[hybrid DFT (HSE06)] Y₂(CO₃)₃ (I2₁3): computed minimum vertical gap between the valence and conduction bands = 7.79 eV, computed E_gap with SO coupling = 7.72 eV
[hybrid DFT (HSE06)] CsKSiSe₂S (C2/m): computed minimum vertical gap between the valence and conduction bands = 3.48 eV, computed E_gap with SO coupling = 3.43 eV
[DFT (r2SCAN)] BaHg₂ZnF₈ (P2/m): computed minimum vertical gap between the valence and conduction bands = 2.35 eV, computed E_gap with SO coupling = 2.17 eV
[hybrid DFT (HSE06)] C₁₆H₉N₃O₂ (Cc): computed minimum vertical gap between the valence and conduction bands = 2.99 eV, computed E_gap with SO coupling = 2.99 eV